Simulation summary

At the HSE level, CaSiO3 (I41/a) shows a net spin moment of 0.00 μB per atom.

According to r²SCAN, Sr<sub>3</sub>Pd<sub>2</sub>Au<sub>9</sub> (No. 71) has a B<sub>0</sub> of 86 GPa.

At the HSE level, Sn<sub>2</sub>SeS (No. 26) shows a computed energy band gap of 0.89 eV.

At the HSE level, MgMoF<sub>6</sub> (No. 148) shows a computed energy band gap of 2.30 eV.